DFT results

When Sn₆As₅ (C2/m) is calculated with r2SCAN+rVV10, the states at Fermi level with spin-orbit coupling is 0.37 per eV per atom. When Mg₂IrP (Amm2) is calculated with r2SCAN, the states at Fermi level with spin-orbit coupling is 0.38 per eV per atom and the cohesive energy with spin-orbit coupling is 3.84 eV/atom. When Sc₅Pt₆Al (Immm) is calculated with r2SCAN, the states at Fermi level with spin-orbit coupling is 0.49 per eV per atom and the cohesive energy with spin-orbit coupling is 5.77 eV/atom. We ran r2SCAN on Y₂Sn₅ (Pmmn) and found that its states at Fermi level with spin-orbit coupling is 0.38 per eV per atom. When SnNb6S8 (P-3) is calculated with r2SCAN, the states at Fermi level with spin-orbit coupling is 0.14 per eV per atom. When Sr₄Sn₅Si₂ (P2/m) is calculated with r2SCAN, the states at Fermi level with spin-orbit coupling is 0.43 per eV per atom. When Y₂PdPt₄Al₃ (P4̄m2) is calculated with r2SCAN, the states at Fermi level with spin-orbit coupling is 0.39 per eV per atom. We ran r2SCAN on Ir₂Ta₉S₆ (P6̄2m) and found that its states at Fermi level with spin-orbit coupling is 0.31 per eV per atom and its cohesive energy with spin-orbit coupling is 6.64 eV/atom. We ran r2SCAN on SrNi₂Sn₂ (Fddd) and found that its states at Fermi level with spin-orbit coupling is 0.61 per eV per atom. We ran r2SCAN+rVV10 on Ag₆TeS₂ (C2/m) and found that its states at Fermi level with spin-orbit coupling is 0.013 per eV per atom. When SrYSn₆ (P4/mmm) is calculated with r2SCAN, the states at Fermi level with spin-orbit coupling is 0.42 per eV per atom. When Ta₆MoCr (I4/mmm) is calculated with r2SCAN, the states at Fermi level with spin-orbit coupling is 1.00 per eV per atom.